First-principles data

| crystal | space group | theory | cell volume per atom [Å³/atom] |
|---|---|---|---|
| orthorhombic BaPt2Si2 | Fddd | r2SCAN | 22 |